Simulation summary

Hf on Ge's site next to Hf on Ge's site in alpha-quartz GeO2 (space group P3121) (charge +1, spin 1/2, about C1 symmetry, nucleus: Hf with 5 O at 1.92 to 2.28 Å, part of the defect, 2.13 Å from the atom with the most spin) was studied in PBEsol on HSE06 geometries (remark: a lower, rearranged state exists; the isotropic part lacks core polarization), where its isotropic hyperfine coupling constant of ¹⁷⁷Hf equals -28.8 MHz and its axial part (A∥ − A_iso)/2 of the ¹⁷⁷Hf hyperfine tensor equals -0.26 MHz.
the loss of H⁺ from [Sr(C3H3O4)(H2O)6]⁺ with uptake of H2O, giving neutral [Sr(C3H2O4)(H2O)7] in aqueous solution (ligand, in any protonation state: malonate) was studied in ωB97M-V/SMD//B3LYP-D4 with 12 explicit outer waters (remark: this method missed its lab check; the method's mean absolute error on like measurements is 1.6 log units), where its dissociation constant (pKa, 25 °C) equals 2.9 and its standard Gibbs free energy change for the reaction at 25 °C equals 16.6 kJ/mol.
Within r²SCAN, an In atom (bonded to 6 O; 2.81 Å from the defect) at interstitial H (charge -1; as a hydroxyl; nearest metals Ga at 2.6 Å, In at 2.7 Å, In at 2.8 Å, In at 3.0 Å and In at 3.4 Å) in amorphous indium gallium zinc oxide with an atomic ratio of In:Ga:Zn = 3:2:1 (remark: such values missed their lab check, which had only other elements; a learned potential made the glass; it may ionize in a larger cell; metals trap two of the electrons, and in HSE06 such forms are almost never as stable as charge +1) is found to have a ¹¹⁵In quadrupolar coupling constant C_Q of 248 MHz and a quadrupole asymmetry parameter η of 0.65.
Within HSE06-D3(BJ)//r2SCAN+rVV10, the etch step F2(g) → F (on a further Si) + F (on the site's neighbour Si), with the surface's P-Si and Si-Si parted (the first reaction of F2 near the Si-Si back bond of (*Si)2(*SiF)SiF; doped with P; P in place of a subsurface Si, two bonds from the site) on (2×1) Si(100) with one fluorine atom chemisorbed on each atom of the surface dimers (lateral cell size: 1.18 nm²) (remark: not checked against measurements; a state is metallic, and so sensitive to the k-mesh; for very heavy doping, and the dopant's effect is uncertain by about 0.1 eV; its electronic state is in doubt) is found to have an energy of the product state with respect to the non-interacting reactants of -7.03 eV.
gaseous MoCpBr(CO)2 was studied in PBE0-D3(BJ)//ωB97X-D3(BJ), where its ΔEST (triplet minus singlet) equals 7.2 kJ/mol.
As on Hf's site in monoclinic HfO2 (space group P21/c) (charge +1, no free-carrier scattering, 1e20 defects/cm³, axes a < b < c) was studied in HSE06 (partly with r2SCAN force constants) + T-matrix and Boltzmann transport (remark: the same calculation in r2SCAN missed its lab check on dopants that give free carriers; the defect's scattering is probably a little low; the host's anharmonic force constants fit less well than usual), where its κL along a at room temperature equals 11.4 W/(m·K), its b-axis lattice thermal conductivity κ_lat at room temperature equals 11.9 W/(m·K) and its lattice contribution to the thermal conductivity normal to both the a and b axes at room temperature equals 9.78 W/(m·K).
the surface reaction Rh(CH2CHCH2)3(ads) → Rh(CH2CHCH2)2(ads) + CH2CHCH2(ads) on CO-covered Rh(111) (7.6 CO per nm²) (periodic surface cell of 1.57 square nanometres) was studied in rev-vdW-DF2 (remark: this method missed its lab check on clean surfaces' barriers; the path may rise further; any barrier to entering the layer is left out; only an estimate, as no saddle converged), where its apparent activation energy relative to the gas-phase reactant equals -1.64 eV.
The phosphorus-fluorine pair (P_Si–F_O) in zircon-type ZrSiO4 (charge -1, spin 1/2, about C1 symmetry, nucleus: O with 1 Si at 1.62 Å and 2 Zr at 2.12 to 2.33 Å, 2.33 Å from the atom with the most spin) was studied in DD-PBE0 on HSE06 geometries (remark: this charge is never the stable one), where its ¹⁷O hyperfine coupling (Axx + Ayy + Azz)/3 equals -7.65 MHz, its ¹⁷O anisotropic hfi parameter (A∥ − a)/2 equals -0.95 MHz, its e²qQ/h for ¹⁷O equals -2.99 MHz and its net spin within the atom's Voronoi cell equals 0.013 electrons.
Within optB88-vdW//rev-vdW-DF2, the SiH2Cl2* → SiHCl2* + H* step on Si-terminated TaSi2(10-12) at a N(CH3)2 precoverage of 3.9 nm⁻² (periodic surface cell of 1.53 square nanometres) (remark: the same calculation in rev-vdW-DF2 missed its lab check on clean surfaces' barriers; the layer rearranges into a higher form than its reference, and a lower one may exist; getting through the layer probably has a higher barrier) is found to have an apparent activation energy relative to the gas-phase reactant of -0.08 eV.
Within r2SCAN-D4//ωB97X-D3(BJ), the gas-phase dissociative ionization e⁻ + Ti(OMe)4(SMe2) → Ti(OMe)4⁺ + Me2S + 2 e⁻ (remark: not checked against measurements) is found to have a thermodynamic energy threshold E_thr at 0 K of 8.89 eV.
Within HSE06 on r2SCAN geometries, an O atom (bonded to 3 In and 1 Ga; 3.00 Å from the defect) at an O vacancy holding two H (charge +2; as one H on metal and a hydroxyl; the missing O was bonded to 2 In and 1 Ga; nearest metals Ga at 1.9 Å, In at 2.2 Å, In at 2.2 Å, In at 3.4 Å and In at 3.7 Å) in a-In-Ga-O (cation ratio In:Ga = 2:1) (remark: such values missed their lab check; a learned potential made the glass) is found to have a C_Q(¹⁷O) of -3.32 MHz.
Within HISS + one-dimensional multiphonon theory with HSE06 coupling, an oxygen interstitial in ZrHfO4 (space group Pc, No. 7) (overall spin moment 0 μB when the defect charge is 0, 1 μB when it is -1) (remark: a lower electronic state was found; one charge is never the lowest (negative U); from an extrapolated curve; such values missed their lab check badly, and real capture can be far faster) is found to have a direct NMP electron capture cross section, 300 K, charge state 0 of 3.5e-18 cm².